Calculated properties

LDA predicts that NiAs2 [Fm-3m, #225] (+0.5% uniaxial strain along [110]) has a density of states within about 0.2 eV of the Fermi level of 0.302 states/eV per atom and a mean Fermi velocity of 5.537 10⁵ m/s.